Computed values

With r2SCAN, we obtain for monoclinic Nb3N [P21/m] a bulk modulus of 214 GPa.
With r2SCAN, we obtain for monoclinic LuScMn2Si2 [P21/c] a bulk modulus of 94 GPa.
With r2SCAN+U, we obtain for triclinic Gd4MgMnCr2O12 [P-1] a bulk modulus of 188 GPa.
Calculations on tetragonal SmCr2Si2 [P4/mmm] with r2SCAN yield a bulk modulus of 102 GPa.
Calculations on hexagonal YNiZn4 [P63/mmc] with r2SCAN yield a bulk modulus of 106 GPa.
Calculations on Cu2FeGaTe4 [I-42m] with r2SCAN+rVV10 yield a bulk modulus of 58 GPa.
With r2SCAN, we obtain for tetragonal CuMg2GaS4 [I-4] a bulk modulus of 71 GPa.
With r2SCAN+U, we obtain for monoclinic Mn2GeO5 [C2/c] a bulk modulus of 142 GPa.